When a top Mn atom (originally bonded to 5 Cl) carrying 1 Me2amd (the surface has 1 Cl fewer; Me2amd = N,N'-dimethylacetamidinate) on (10$\bar{1}$4) facet of MnCl$_2$ (1.58 nm² cell) is calculated with r2SCAN+rVV10, the q$_{Bader}$(Mn) is 1.43 e, the total ligand charge from Bader analysis is -0.60 e, the outward shift of the Mn atom is 0.42 Å, the shortest surface bond of the Mn atom is 2.50 Å and the remaining back-bond count of the Mn atom to the surface is 4.